gas-phase dissociative electron attachment e⁻ + MoCpH → MoH⁻ + Cp by CCSD(T)//ωB97X-D3(BJ) (remark: not checked against measurements; some of this molecule's thresholds have a large triples correction; a ground state's spin is unsure; spin-contaminated) → thermochemical threshold at 0 K 2.67 eV